Within transition-state theory on r2SCAN+rVV10, bis(ethylcyclopentadienyl)ruthenium adsorbed on a full inhibitor layer of butanethiol (bound by BuSH → C4H9S* + ½ H2; 6.1 per nm²) on bare W(110) (1.48 nm² cell, gas at 10 Pa) (remark: not checked against measurements; with estimated vibrations) is found to have a log10 of the equilibrium fractional coverage by the intact molecule, ignoring reactions (250 °C) of -10.8.

Within transition-state theory on ωB97M-V//r2SCAN+rVV10, tetrakis(dimethylamido)hafnium adsorbed on a full inhibitor layer of FC6H4NH2 (bound by FC6H4NH2 + OH* → C6H5NF* + H2O; 3.3 per nm²), less one molecule per cell, on amorphous HfO2 surface with an OH density of 6.7 nm⁻² (at a gas pressure of 10 Pa, in a 1.19 nm² simulation cell) (remark: not checked against measurements; one patch of a glass that a learned potential made; with estimated vibrations) is found to have a log10 of the equilibrium fractional coverage by the intact molecule, ignoring reactions (250 °C) of -3.5.

Within transition-state theory on HSE06-D3(BJ)//r2SCAN+rVV10, dicarbonyl(cyclopentadienyl)(ethyl)ruthenium adsorbed on a full inhibitor layer of bis(dimethylamino)dimethylsilane (bound by SiMe2(NMe2)2 + H* → SiC4H12N* + C2H7N; 2.1 per nm²), less one molecule per cell, on amorphous SiO2 with 4.1 OH per nm² (1.45 nm² cell, gas at 10 Pa) (remark: not checked against measurements; one patch of a glass that a learned potential made; the reference layer relaxed to a lower form; the slab has a lower form; with estimated vibrations) is found to have a log10 of the equilibrium fractional coverage by the intact molecule, ignoring reactions (250 °C) of -6.8.

TiI4 adsorbed on a full inhibitor layer of butanethiol (bound by BuSH → C4H9S* + ½ H2; 5.7 per nm²) on bare Ru(0001) surface (at a gas pressure of 10 Pa, in a 1.57 nm² simulation cell) was studied in transition-state theory on optB88-vdW//r2SCAN+rVV10 (remark: not checked against measurements; with estimated vibrations), where its log10 of the equilibrium fractional coverage by the intact molecule, ignoring reactions (400 °C) equals -7.8.

GaCl3 adsorbed on a full inhibitor layer of aniline (bound by aniline → C6H6N* + ½ H2; 4.5 per nm²) on pristine (100) surface of TiN (at a gas pressure of 10 Pa, in a 1.78 nm² simulation cell) was studied in transition-state theory on optB88-vdW//r2SCAN+rVV10 (remark: not checked against measurements; its electronic state is in doubt; with estimated vibrations), where its log10 of the equilibrium fractional coverage by the intact molecule, ignoring reactions (250 °C) equals -4.7.

Within transition-state theory on rev-vdW-DF2//r2SCAN+rVV10, tris(acetylacetonato)rhodium adsorbed on bare Cu(111) surface (at a gas pressure of 10 Pa, in a 1.48 nm² simulation cell) (remark: this method missed its lab check on desorption; a lower, reacted state exists) is found to have a log10 of the equilibrium fractional coverage by the intact molecule, ignoring reactions (250 °C) of -10.9.